LaIrIn5 intermetallic [P4/mmm] | r²SCAN | ħω_p,a: 5.0 eV | c-axis plasma frequency: 4.0 eV